Calculated properties

crystal, space group, system, theory, remark, result
Ru5Rh, No. 155, "neutral interstitial C, 24-atom simulation cell, Ru-rich chemical potentials", DFT (PBEsol), -, defect formation energy 1.93 eV
(100) Ag2S3 surface, No. 43, thickness t = 15.0 Å, DFT (PBEsol), -, surface energy 0.49 J/m2
ZnGa5O8, No. 119, "neutral vacant Ga site (6-fold site), periodic cell with 28 atoms", SOGGA, -, density of states within about 0.4 eV of the Fermi level 0.335 states/eV per atom
(100) Ti4VIr3 surface, No. 139, thickness t = 6.5 Å, PET-OMat-S (machine-learned potential), -, surface energy 2.05 J/m2
La3Pd4Ga4, Immm, -, mBEEF, -, density of states within about 0.4 eV of the Fermi level 0.684 states/eV per atom
(100) CoTi2S4 surface, No. 12, thickness t = 11.0 Å, MACE-MPA-0 (machine-learned potential), -, surface energy 1.99 J/m2
Hf6VZn5, No. 65, -, DFT (PBEsol), -, lowest optical phonon at the zone centre (negative if imaginary) 39.48 cm⁻¹
MoNi5, No. 65, "Ni-site Pt (site 3 of 3), on 1 of 30 sublattice sites", DFT (LDA), -, density of states within about 0.4 eV of the Fermi level 1.063 states/eV per atom
Cs2CaSe2, No. 15, "Se-site P, on 1 of 12 sublattice sites", DFT (LDA), -, net spin moment of the cell 1 μB; largest spin moment on one atom 0.810 μB
YSc4In3N8, No. 10, -, GW (G0W0@r2SCAN), -, calculated widest gap near the Fermi level 2.057 eV; calculated gap between filled and empty levels 2.057 eV
ordered Sn0.25Ge0.5Si0.25Se2, No. 3, -, hybrid DFT (HSE06), -, mean distance from Se to its 2 nearest neighbours 2.392 Å
K2NaZnF6, No. 225, -, BEEF-vdW, doubtful: it includes the strain energy of another functional's geometry, energy of formation -2.52 eV/atom